When Pd8As2P(100) surface (C2/m) (20.2 Å film) is calculated with optB88-vdW (remark: doubtful: it includes the strain energy of another functional's geometry), the E_surf is 1.13 J/m².
When MnCuGa (P63/mmc) is calculated with DFT-HSE06, the net spin magnetisation per cell is 45.45 μ_B and the largest local magnetic moment (spin contribution) is 3.997 μ_B.